Calculated properties

hybrid DFT (HSE06) run on V_O + 2F defect close to the interface of SiO2 on the polar faces of GaN, N-face (000-1) GaN/a-SiO2 interface 2, 1.4 Å into the SiO2 (remark: one site in one model; includes a wider rearrangement of the stack; not checked against measurements) finished: passivation reaction energy relative to F2 molecules, with the Fermi level at GaN midgap (negative if exothermic) = -6.14 eV, passivation reaction energy (negative if exothermic) from 2 HF, releasing H2 (Fermi level at mid-gap of GaN) = -0.33 eV
DFT (r2SCAN) run on a-InZnO (In:Zn = 1:2), In atom (bonded to 6 O at 2.13 to 2.23 Å), non-defective cell, melt-quench realization 7 (remark: such values missed their lab check, which had only other elements; a learned potential made the glass) finished: ¹¹⁵In NQCC (C_Q) = 80 MHz, EFG asymmetry parameter η = 0.57
optB88-vdW on rev-vdW-DF2 geometries run on clean (110) facet of NiAl, ordered monolayer of the thiol C10H5F17S (R-SH → RS* + ½ H2, R = 1H,1H,2H,2H-perfluorodecyl), 3.46 molecules/nm², 2 per cell (remark: not checked against measurements; noisy by about 0.05 eV) finished: bare-surface work function Φ0 = 4.90 eV
DFT (r2SCAN) run on amorphous InGaZnO_x (In/Ga/Zn molar ratio 3/2/1), O atom (bonded to 2 In and 1 Ga; 2.56 Å from the defect) at interstitial H (charge -1; as H on metal; nearest metals Ga at 1.6 Å, Zn at 1.8 Å, Ga at 2.9 Å, Ga at 3.2 Å and In at 3.4 Å) (remark: such values missed their lab check; a learned potential made the glass; usually not the lowest form at this charge) finished: ¹⁷O C_Q = 5.38 MHz, EFG asymmetry parameter η = 0.42
r2SCAN-D4//ωB97X-D3(BJ) run on the gas-phase dissociation Co(EtCp)(OH) → Co(OH) + EtCp (remark: not checked against measurements) finished: dissociation energy at 0 K = 3.44 eV
HSE06//r2SCAN+rVV10 run on H-terminated Ge(100)-(2×1), one H per dimer atom, with 3.1 HCl per nm² adsorbed, 1.28 nm² supercell (remark: a rebuilt layer, which a real surface needn't reach; r2SCAN+rVV10 missed its lab check on level shifts) finished: energy of the highest occupied electronic state in the slab's upper half, with the vacuum level at zero = -6.04 eV, E_CBM − E_vac for the slab's top half = -4.07 eV
DFT-PBEsol run on uncovered (111) face of iridium, band of the antisymmetric C-H stretch of CH3 bonded to Ir (2 modes per cell) at the reacting site after the step SiMe3* → SiMe2* + Me* (earlier: SiMe3(NMe2) dissociates at its bond to NMe2), 1.0 nm² surface cell (remark: not checked against measurements; the product may have lower forms) finished: IR intensity per cell with the field normal to the surface = 0.2 km/mol
DFT (r2SCAN) run on amorphous InGaZnO_x (In/Ga/Zn molar ratio 2/3/1), In atom (bonded to 5 O; 2.74 Å from the defect) at an O vacancy holding two H (charge +2; as one H on metal and a hydroxyl; the missing O was bonded to 2 In and 2 Ga; nearest metals Ga at 1.9 Å, Ga at 2.4 Å, In at 2.5 Å, In at 3.0 Å and In at 3.4 Å) (remark: such values missed their lab check, which had only other elements; a learned potential made the glass) finished: ¹¹⁵In NQCC (C_Q) = 227 MHz, EFG asymmetry parameter η = 0.58
RPBE ΔSCF on r2SCAN+rVV10 geometries run on clean NiSi(010) (Pnma setting, b the shortest axis), I atom (bonded to Si of the surface) of reacted HfI4 (split into HfI2 (on Ni and Si), I (on Ni) and I (on Si)), areal coverage of 0.89 per square nanometer (remark: not checked against measurements; the thin slab distorts; the surface is metastable, as it has a lower form; other products may be lower) finished: ΔBE(I 3d5/2) vs. I bonded to Hf in HfI4(g) (adsorbate-free surface work function Φ added) = -2.41 eV
ωB97X-D3(BJ) run on ligand redistribution Al(CH3)2Cl(g) + SiH2I2(g) → Al(CH3)ClI(g) + SiH2ICH3(g) finished: activation entropy at 298 K and 1 bar relative to the separated reactants on the singlet surface = -194.6 J/(mol K), vibrational zero-point component of Δ‡H on the singlet PES referenced to the separated reactants = 6.7 kJ mol⁻¹
optB88-vdW//rev-vdW-DF2 run on Ti(CH3)Cl3 on Al-terminated Al3Ti(110) with a preadsorbed CH3 density of 7.1 × 10¹⁴ cm⁻², supercell area of 1.4 nm² (remark: the same calculation in rev-vdW-DF2 missed its lab check on clean surfaces; an adsorbed state may be short-lived; the layer has a lower arrangement that the search missed; the search may have missed a lower arrangement of the layer; the layer is metastable; it binds differently on the clean surface) finished: change in adsorbate binding energy from the clean surface (positive = weakened, negative = strengthened) = 1.75 eV
ωB97X-D3(BJ) run on product complex of the gas-phase ligand exchange Nb((CH3)3CN)(N(CH3)2)3 + SiH(CH3)3 → NbH((CH3)3CN)(N(CH3)2)2 + Si(CH3)3(N(CH3)2), S = 0 finished: entropy change from the isolated reactants at 298 K and 1 bar = -199.5 J/(mol K), sum of Hirshfeld atomic charges Σq over the fragment from reactant 1 = 0.05 e
hybrid DFT (HSE06) run on α-Al2O3 in R-3c, No. 167, pair made of a Si dopant on an Al site and a Si dopant on an Al site, lowest-energy configuration for each charge state (remark: the pair may not be bound; not checked against measurements) finished: defect relaxation volume in charge state +2 at EF = E_VBM = -4.3 Å³, relaxation volume for q = +2, EF at the CBM = 12.1 Å³, dE_f/dε_∥ ((001) biaxial strain, tension positive, charge state +2, EF = E_VBM) = 283 meV/%, lowest slope of formation energy vs. tensile strain among defect orientations, uniaxial stress along [100], charge +2, Fermi level at the valence band maximum = 98 meV/%, maximum strain derivative of the defect formation energy over orientations, uniaxial tension along [100], charge state +2, Fermi level at the VBM = 101 meV/%
RPBE//rev-vdW-DF2 run on the reaction HCOOH* → HCOO* + H* on Mo(110) precovered with 1.7 C6H6 per nm², 1.75 nm² cell (remark: not checked against measurements) finished: reaction energy with each species adsorbed separately = -0.96 eV
HSE06 on r2SCAN geometries run on amorphous In-Zn oxide (In:Zn = 1:1), O atom (bonded to 2 In and 2 Zn; 3.62 Å from the defect) at an O vacancy with one H 2.0 Å away (charge -1; as H on metal; the missing O was bonded to 3 In and 1 Zn; the metals nearest to the vacant site are Zn at 1.5 Å, In at 2.0 Å, In at 2.3 Å, In at 2.8 Å and In at 3.0 Å) (remark: such values missed their lab check; a learned potential made the glass; it may ionize in a larger cell; metals trap two of the electrons, and in HSE06 such forms are almost never as stable as charge +1) finished: ¹⁷O C_Q = 4.55 MHz
DFT (LDA) run on layered hexagonal (held flat) Zn0.67Mg0.33O with Se on 2.08% of the anion sites, zero pressure, one Zn32Mg16O47Se SQS (remark: the same calculation in HSE06 missed its lab check) finished: theoretical bandgap energy (counting any defect levels) = 1.37 eV